Crystal & Case & Functional & Remark & Harmonic wavenumber [cm-1] & Harmonic wavenumber with D in place of H [cm-1] \\
\hline
SiO$_2$(101) (α-cristobalite, 4.9 single silanols/nm²) & band of the C-O stretch of CO bonded to Ru (the higher in wavenumber of 2 such; one mode per cell) at the reacting site after the step O-Ru(C5H5)(CO)2* + H2O → O-Ru(OH)(CO)2* + CpH (earlier: RuCpEt(CO)2 binds at O-H and loses Et as C2H6), 1.6 nm² cell & r²SCAN+rVV10 & such values missed their lab check in r2SCAN+rVV10; the product may have lower forms & 2140 & 2141 \\